DFT results

Within DFT-r2SCAN, SrSi6N8 (Imm2) (remark: signs depend on the cell's orientation) is found to have a second harmonic generation (SHG) coefficient d33 of -4.23 pm/V, a second harmonic generation (SHG) coefficient d32 of 1.08 pm/V and a second harmonic generation (SHG) coefficient d31 of 0.50 pm/V. tetragonal GaO6PtTa (P42nm) was studied in DFT-r2SCAN (remark: signs depend on the cell's orientation), where its second harmonic generation (SHG) coefficient d31 equals -6.91 pm/V and its second harmonic generation (SHG) coefficient d33 equals -0.39 pm/V. Sr3Al3NbSi2O14 (P321) was studied in DFT-r2SCAN (remark: signs depend on the cell's orientation), where its second harmonic generation (SHG) coefficient d11 equals -0.84 pm/V. Within DFT-r2SCAN, tetragonal Bi2NiRuZr2 (I-42d) (remark: signs depend on the cell's orientation) is found to have a second harmonic generation (SHG) coefficient d14 of 165 pm/V. Ba(PF6)2 (P1) was studied in DFT-r2SCAN (remark: signs depend on the cell's orientation), where its second harmonic generation (SHG) coefficient d11 equals 0.00 pm/V, its second harmonic generation (SHG) coefficient d32 equals 0.00 pm/V, its second harmonic generation (SHG) coefficient d12 equals 0.00 pm/V and its second harmonic generation (SHG) coefficient d13 equals 0.00 pm/V. triclinic LaN3V (P1) was studied in DFT-r2SCAN (remark: signs depend on the cell's orientation), where its second harmonic generation (SHG) coefficient d14 equals 14.0 pm/V, its second harmonic generation (SHG) coefficient d12 equals 13.2 pm/V, its second harmonic generation (SHG) coefficient d22 equals -12.9 pm/V and its second harmonic generation (SHG) coefficient d23 equals 5.44 pm/V. monoclinic In2Se2Te2Zn (C2) was studied in DFT-r2SCAN (remark: signs depend on the cell's orientation), where its second harmonic generation (SHG) coefficient d16 equals 88.9 pm/V, its second harmonic generation (SHG) coefficient d23 equals -49.0 pm/V, its second harmonic generation (SHG) coefficient d22 equals 6.88 pm/V and its second harmonic generation (SHG) coefficient d14 equals -1.75 pm/V. CsAsF4 (P21) was studied in DFT-r2SCAN (remark: signs depend on the cell's orientation), where its second harmonic generation (SHG) coefficient d23 equals -0.35 pm/V, its second harmonic generation (SHG) coefficient d22 equals -0.34 pm/V, its second harmonic generation (SHG) coefficient d16 equals 0.05 pm/V and its second harmonic generation (SHG) coefficient d14 equals 0.00 pm/V. triclinic Be2(BO3)(OH)·H2O (P1) was studied in DFT-r2SCAN (remark: signs depend on the cell's orientation), where its second harmonic generation (SHG) coefficient d23 equals -0.06 pm/V, its second harmonic generation (SHG) coefficient d33 equals 0.05 pm/V, its second harmonic generation (SHG) coefficient d13 equals 0.01 pm/V and its second harmonic generation (SHG) coefficient d14 equals 0.01 pm/V. Within DFT-r2SCAN, orthorhombic BiMgPSr2 (Cmc21) (remark: signs depend on the cell's orientation) is found to have a second harmonic generation (SHG) coefficient d32 of -16.9 pm/V, a second harmonic generation (SHG) coefficient d31 of 13.5 pm/V and a second harmonic generation (SHG) coefficient d33 of 0.11 pm/V. Within DFT-r2SCAN, monoclinic ordered YAgSe0.5S1.5 (Cm) (remark: signs depend on the cell's orientation) is found to have a second harmonic generation (SHG) coefficient d33 of -8.48 pm/V, a second harmonic generation (SHG) coefficient d13 of 5.99 pm/V, a second harmonic generation (SHG) coefficient d11 of -5.22 pm/V, a second harmonic generation (SHG) coefficient d12 of -2.52 pm/V, a second harmonic generation (SHG) coefficient d32 of -2.38 pm/V and a second harmonic generation (SHG) coefficient d31 of 1.41 pm/V. SnSe2 (I-42d) was studied in DFT-r2SCAN (remark: signs depend on the cell's orientation), where its second harmonic generation (SHG) coefficient d14 equals 72.0 pm/V. C11H10Cl2N4OZn (Fdd2) was studied in DFT-r2SCAN (remark: signs depend on the cell's orientation), where its second harmonic generation (SHG) coefficient d31 equals -2.11 pm/V, its second harmonic generation (SHG) coefficient d33 equals -1.58 pm/V and its second harmonic generation (SHG) coefficient d32 equals -0.79 pm/V. rhombohedral Al2B2BaO7 (R32) was studied in DFT-r2SCAN (remark: signs depend on the cell's orientation), where its second harmonic generation (SHG) coefficient d11 equals -1.13 pm/V. Within DFT-r2SCAN, Sr4GeSe5 (I4) (remark: signs depend on the cell's orientation) is found to have a second harmonic generation (SHG) coefficient d33 of 20.5 pm/V and a second harmonic generation (SHG) coefficient d31 of 7.03 pm/V. Zn2AsPO7 (Cm) was studied in DFT-r2SCAN (remark: signs depend on the cell's orientation), where its second harmonic generation (SHG) coefficient d33 equals -1.17 pm/V, its second harmonic generation (SHG) coefficient d31 equals 1.16 pm/V, its second harmonic generation (SHG) coefficient d13 equals -0.52 pm/V, its second harmonic generation (SHG) coefficient d11 equals 0.38 pm/V, its second harmonic generation (SHG) coefficient d12 equals 0.13 pm/V and its second harmonic generation (SHG) coefficient d32 equals -0.10 pm/V.